Q: What does MACE-MPA-0 (machine-learned potential) give for Y3Sc2GaSe6 (Cm)?
A: The V/N is 23 Å^3/atom.

Q: What does BEEF-vdW give for TaWB (P4/mbm)?
A: The N(E) within ~0.4 eV of EF is 0.418 states/eV per atom.

Task: estimate the HSE06 result for Ba3In2O5Te (P4/mmm).
Answer: a-axis length 4.254 Å, lattice constant c 11.98 Å, density 6.504 g/cm^3, average nearest-neighbor distance 2.436 Å and mean interatomic distance between tellurium and its 22 nearest neighbouring atoms 3.975 Å

Q: What does LDA give for the (101) Sc2Sb surface (P4/nmm) (film 7.3 angstroms in thickness)?
A: The work function is 2.7 eV.

Q: What does HSE06 give for In2Al2PSb3 (Cm)?
A: The calculated min. direct gap is 0.880 eV and the harmonic mean of the directional hole effective masses is 0.168 m0.

Q: What does r2SCAN give for Y2Rh3Au (R-3m)?
A: The N(E) within ~0.4 eV of EF is 0.739 states/eV per atom.

Q: What does optPBE-vdW give for the (11-20) RuCo3 surface (P-6m2) (film 6.4 angstroms in thickness)?
A: The N(E) within ~0.2 eV of EF is 1.294 states/eV per atom, the spin polarisation of the electronic states near the Fermi level is -38.48 % and the largest single-site spin moment (m_max) is 1.818 Bohr magnetons.

Q: What does r2SCAN give for the neutral point defect Ga_Cr in La2CrGa6 (Fm-3m) (36-atom host supercell) (remark: not the ground state)?
A: The N(E) within ~0.4 eV of EF is 0.337 states/eV per atom, the spin polarisation of the electronic states near the Fermi level is 5.09 % and the largest single-site spin moment (m_max) is 2.708 Bohr magnetons.

Task: estimate the DSH result for the neutral point defect Va_S in MgCdSTe (Pmm2) (32-atom host supercell).
Answer: calculated largest energy gap near the Fermi level 2.708 eV and calculated occupied-unoccupied gap 2.708 eV

Task: estimate the PET-MAD-S 1.6 (machine-learned potential) result for BaAg2HfSe4 (I222).
Answer: Voigt–Reuss–Hill shear modulus 11.43 GPa, polycrystalline Young's modulus (Hill) 30.94 GPa, Poisson's ratio νH in the Hill approximation 0.353, polycrystalline P-wave velocity 2.839 km s⁻¹, S-wave velocity of the polycrystalline material 1.353 km s⁻¹ and Debye characteristic temperature from elastic data 148.9 K

Task: estimate the PBEsol result for the (10-10) MgLa3Zn4 surface (R-3m) (film 7.3 angstroms in thickness).
Answer: surface formation energy 1.0 J m-2

Q: What does r2SCAN+rVV10 give for the point defect Sn_W in strontium tungstate (C2/c) (sublattice concentration 1/4)?
A: The cell spin magnetic moment is 2 Bohr magnetons and the largest single-site spin moment (m_max) is 0.783 Bohr magnetons.

Task: estimate the HSEsol result for Pd substituting for Ir in IrO2 (P42/mnm) (1 in 8).
Answer: N(E) within ~0.4 eV of EF 0.332 states/eV per atom

Q: What does r2SCAN give for the (100) MgCdZn3Te5 surface (Imm2) (film 8.8 angstroms in thickness)?
A: The electron affinity is 3.3 eV.

Q: What does PBEsol give for Li3Hg2In3SeS7 (P1)?
A: The formation energy per atom is -0.7 eV/atom.

Task: estimate the HSE06 result for MgCu2SnSe4 (Pmn21).
Answer: calculated E_gap 1.1 eV

Q: What does PET-MAD-S 1.6 (machine-learned potential) give for Ta3Pd2 (I4/mmm)?
A: The elastic modulus C44 is 94.19 GPa and the Poisson's ratio νH in the Hill approximation is 0.376.

Q: What does PBEsol+DMFT give for Co2PtTe6 (P-31m)?
A: The largest screened d-shell local moment in the paramagnetic phase is 0.082 Bohr magnetons, the largest instantaneous d-shell moment m_inst is 1.323 Bohr magnetons and the quasi-particle mass in units of the bare band mass is 1.097.

Q: What does LDA give for the (001) TaCo2B4 surface (Immm) (film 18.5 angstroms in thickness)?
A: The N(E) within ~0.2 eV of EF is 0.419 states/eV per atom.

Q: What does r2SCAN give for the (110) CrCo4 surface (I4/m) (film 3.9 angstroms in thickness) (remark: doubtful)?
A: The work function is 4.7 eV.

Q: What does r2SCAN give for Ge substituting for P (site 5 of 6) in TaNb3AsP3 (Cm) (1 in 12)?
A: The N(E) within ~0.4 eV of EF is 0.310 states/eV per atom.

Task: estimate the PBEsol result for a neutral Zn vacancy in Mg10Zn3Ga3 (P-62m) (32-atom cell, from the pure elements).
Answer: formation energy E_f 0.5 eV

Q: What does r2SCAN+rVV10 give for the (001) Nb4CrN5 surface (I4/m) (film 8.6 angstroms in thickness)?
A: The N(E) within ~0.2 eV of EF is 0.326 states/eV per atom, the spin polarisation of the electronic states near the Fermi level is 3.89 % and the largest single-site spin moment (m_max) is 3.172 Bohr magnetons.

Task: estimate the rev-vdW-DF2 result for the (001) Pt2Cu13 surface (P-1) (film 10.9 angstroms in thickness).
Answer: work function 4.9 eV